DFT results

In2O3: In2O3 with 2 Ga, 1 O and 1 Si added, and 3 In removed, in charge state −1, structure 9814b6 | PBEsol | energy relative to the starting structure -0.35 eV
γ-CuBr in F-43m | r2SCAN | theoretical band gap 0.90 eV [expt.: band gap = 2.94 eV (cubic, 300 K, direct)]